HSE06@PBE run on Na3LiS4 [P-6m2], -2% uniaxial strain along [0001] finished: calculated bandgap = 2.3 eV
AM05 run on CoNi2Si [Fm-3m] finished: DOS near E_F (about ±0.2 eV) = 1.267 states/eV per atom, Fermi-surface average of v_F = 2.136 10⁵ m/s, DOS spin polarization near E_F = -53.75 %, maximum local spin moment = 1.050 Bohr magnetons
MS2 run on Pt4Pd2GeSi2 [Immm] finished: DOS near E_F (about ±0.2 eV) = 0.279 states/eV per atom
PBEsol run on HfZrNbN3 [P3m1], +3% uniaxial strain along [0001] finished: volume per atom = 11 A^3/atom